DFT results

Compound; Space group; Case; Functional; Remark; Result
GdTaO4; C2/c, No. 15; -; DFT-r2SCAN; -; lowest optical phonon frequency at Γ 65 1/cm
Mg2WPt9; P4/mmm, No. 123; -; DFT-r2SCAN; -; theoretical band-gap energy 0.00 eV
Ir2Si3Se3; R-3, No. 148; -; DFT-HSE06; -; theoretical band-gap energy 1.65 eV
K2CuVSe4; Fddd, No. 70; -; an optimally tuned hybrid (PBE-based); -; "tuned short-range Hartree–Fock exchange fraction 26.9 %; spread of the Wannier function used for tuning 2.54 Å²"
RbY3F10; Fm-3m, No. 225; -; r2SCAN+rVV10; -; "rigidity modulus 48 GPa; elastic modulus 124 GPa"
Sc2InO; Cmcm; (001) surface; r2SCAN+rVV10; -; surface energy 1.46 J m-2
ZnIn2SiN4; Pmn2_1, No. 31; (110) surface plane; the study of adsorption in HSE06 (starting from r2SCAN's structures); -; "E_ads(O) from HSE06 2.13 eV; E_ads(S) from HSE06 -0.73 eV; HSE06 adsorption energy of O relative to that of S 2.86 eV"
olivine-type CaYGaO4; -; -; r2SCAN+rVV10; -; bulk modulus K 132 GPa
HfTiN2; P6_3/mmc, No. 194; -; DFT-r2SCAN; -; "rigidity modulus 180 GPa; elastic modulus 443 GPa"
In8As7NS32; P-4, No. 81; -; r2SCAN+rVV10; -; volume 24.8 Å3/atom
ScHfGe; I4/mmm, No. 139; (001) surface plane; DFT-r2SCAN; -; surface energy 1.03 J m-2
Cs2Pd9Pt4Rh2Te30; P-31m, No. 162; -; r2SCAN+rVV10; -; volume 26.6 Å3/atom
YSc15SnSi15O56; P1; -; DFT-r2SCAN; -; volume 9.4 Å3/atom
CsKAl6O4N4; I-42d, No. 122; (001) surface plane; r2SCAN+rVV10; may be polar; surface energy 0.53 J m-2
LiVMoO6; P-1; -; DFT-r2SCAN; -; "density ρ 3.97 g/cc; formation energy ΔE_cp relative to the most competing phases -1 meV atom⁻¹; cohesive energy 5.54 eV per atom"
Sr5Ti4TaN10; P4/n, No. 85; -; DFT-r2SCAN; -; volume 14.8 Å3/atom
SmOBr; P4/nmm, No. 129; -; DD-r2SCANH; 4f levels left out; theoretical band-gap energy 6.78 eV
PtGe2Si3As2; P-1, No. 2; -; r2SCAN+rVV10; -; "rigidity modulus 73 GPa; elastic modulus 178 GPa"
ZnAl2Te4; Pmn2_1, No. 31; carriers: holes; DFT-HSE06; -; "smallest eigenvalue of the HSE06 hole effective mass tensor 0.28 m_e; HSE06 hole effective mass along the heaviest direction 1.02 m_e; assured valence-band density of states effective mass at the HSE06 level 0.54 m_e; p-type Fermi surface complexity factor calculated with the HSE06 hybrid functional 1.0; assured HSE06 complexity factor for holes 1.0; min[E_VB1(k) − E_VB2(k)] for the top two valence bands near the VBM (HSE06) 0.10 eV"
Ga2ZrSe4; P3m1; -; DFT-HSE06; -; ΔH_f -1.06 eV per atom
Mg2ZnO3; I4/mmm, No. 139; -; DFT-r2SCAN; -; volume 9.4 Å3/atom
Zr5Te6; P-3m1, No. 164; -; r2SCAN+rVV10; -; volume 25.8 Å3/atom
ZnTiN2; Cm, No. 8; -; r2SCAN+rVV10; -; "density ρ 4.93 g/cc; formation energy ΔE_cp relative to the most competing phases 39 meV atom⁻¹; cohesive energy 5.11 eV per atom"
Tl4RhRu3O14; Pmna, No. 53; -; DFT-r2SCAN; -; bulk modulus K 175 GPa